When an O atom (bonded to 2 In and 2 Zn; to 2 In and 1 Zn without the defect; 2.40 Å from the defect) at interstitial H (charge -1; as H on metal; nearest metals Zn at 1.7 Å, Zn at 1.8 Å, In at 2.2 Å, Zn at 2.5 Å and In at 3.2 Å) in amorphous form of InGaZnO₄ is calculated with r2SCAN (remark: such values missed their lab check; a learned potential made the glass; usually not the lowest form at this charge), the ¹⁷O quadrupole coupling constant (C_Q) is -4.01 MHz and the EFG asymmetry parameter η is 0.84.